crystal, space group, functional, formation energy per atom [eV atom⁻¹]
NbRh2, Cmmm, r2SCAN, -0.55
Ag3CuY4, P4/mmm, r2SCAN, -0.29
AgO13P4Ta, P2_12_12_1, r2SCAN, -2.29
As3LaPd4, P4/mmm, r2SCAN, -0.72
FFeLiNaO4P, Pnma, r2SCAN+U, -2.50
Ca2MgSb2, Cmc2_1, r2SCAN+rVV10, -1.06
Cs4FeSe4, P42/nmc, r2SCAN+rVV10, -1.09
Ag5Ga6Mg, C2/m, r2SCAN, 0.03
Ag2Au4Pt, C2/m, r2SCAN, 0.02
Ag4In7La3, C2/m, r2SCAN, -0.47
TlCrCl3, Pnma, r2SCAN+U+rVV10, -1.29
Rh2NbGe, I4/mmm, r2SCAN, -0.56